{"compound": "hexagonal BN", "system": "vacancy–C defect pair (V_N–C_N), at the measured lattice, charge +1, spin 1/2, about Cs symmetry, nucleus: C with 3 B at 1.51 to 1.54 Å, part of the defect and with the most spin", "method": "HSE06", "A_iso(¹³C) [MHz]": 33.1, "¹³C anisotropic hyperfine parameter b (A∥ = a + 2b) [MHz]": 53.6, "local spin population from Voronoi analysis [electrons]": 0.597, "s-orbital spin population in the atom's PAW sphere [electrons]": 0.015, "net p-electron spin within the atom's projector augmented-wave sphere [electrons]": 0.298}
{"compound": "bare InAs(110)", "system": "etch step *AsH + HF(g) → F (on 1 In) + *AsH-H (HF splitting its H-F bond; once the site has reacted with 1 HF), 1.57 nm² cell", "method": "r²SCAN+rVV10", "remark": "not checked against measurements; other bonds change too", "energy change for the same dissociation from isolated reactants to the lowest-energy product found, in any bonding arrangement [eV]": -0.65}
{"compound": "baddeleyite-type HfO2", "system": "vacancy–Nb defect pair (V_O–Nb_Hf), charge +2, spin 1/2, on the O site with 3 Hf at a mean 2.08 Å, about C1 symmetry, nucleus: O with 1 Nb at 1.97 Å and 2 Hf at 2.12 to 2.17 Å, 1.97 Å from the atom with the most spin", "method": "r²SCAN on HSE06 geometries", "remark": "in a test radical the isotropic part was over 25% off the all-electron value", "Fermi contact hyperfine coupling a_iso of ¹⁷O [MHz]": -1.70, "¹⁷O anisotropic HFCC A_aniso (A∥ = A_iso + 2A_aniso) [MHz]": -5.81}
{"compound": "bare β-Si3N4(0001)", "system": "surface N atom (bonded to 2 Si, and to C of the adsorbate; 0.2 Å below the adsorbate-free surface's top heavy atom) beside reacted dicobalt hexacarbonyl tert-butylacetylene (split into C12H9Co2O6 (on N and Si) and H (on N)), coverage 0.67 per nm²", "method": "r²SCAN+rVV10", "remark": "the surface is metastable, as it has a lower form; other products may be lower", "shortest N-Si bond distance [angstrom]": 1.76, "longest N–Si bond length [angstrom]": 1.82, "length of the N-C bond to the adsorbed species [angstrom]": 1.36}
{"compound": "near-interface V_S–F defect in an a-HfO2/ML WS2 stack", "system": "1.5 Å into the monolayer WS2 from interface 1", "method": "HSE06+D3(BJ)", "remark": "one site in one model; one charge is only metastable; includes a wider rearrangement of the stack; its depth differs with its charge; this method missed its lab check", "CTL (-2/-3) referenced to the VBM of single-layer WS2 [eV]": 2.15}
{"compound": "4H-SiC", "system": "Gd substituting for C (Gd_C), 4H polytype, quasi-cubic (k) C site, charge +2, 1 unpaired electron, Gd relaxed off the site, no free-carrier scattering, averaged over directions", "method": "r²SCAN + T-matrix and Boltzmann transport", "remark": "this method missed its lab check on dopants that give free carriers; the defect's scattering is probably a little low; leaves out scattering by the defect's spin or reorientation; may not be converged in the phonon mesh", "defect concentration giving ΔκL/κL,0 = −10% at 300 K [per cm³]": 7.9e+17, "defect concentration giving ΔκL/κL,0 = −50% at 300 K [per cm³]": 1.5e+19}
{"compound": "F at the Ru/TiN coincidence phase boundary, (0001) plane of Ru against the N-terminated (111) plane of TiN", "system": "substituting for Ru 1.5 Å from the interface plane, one solute atom per 1.01 nm², matched at 16:13 surface cells, rotated by 13.9°, TiN strained by 0.3% and 0.3%", "method": "r2SCAN", "remark": "not checked against measurements; an idealized interface, with no sites tried inside the TiN", "segregation energy from substitutional solution in bulk ruthenium (negative when the solute is bound) [eV]": -2.37}
{"compound": "missing O atom with F added, near the boundary of amorphous ZrO2 on amorphous Al2O3", "system": "5.2 Å into the amorphous Al2O3 from interface 1", "method": "HISS", "remark": "one site in one model; a nearby site is lower; a lower state of another sort isn't counted; a lower structure may be missing; not checked against measurements", "reaction energy of passivation with F2 as the atomic reservoir, EF at midgap of amorphous ZrO2 (negative if exothermic) [eV]": -6.32, "passivation energy relative to HF less 1/2 H2, EF at midgap of amorphous ZrO2 (negative if exothermic) [eV]": -3.28}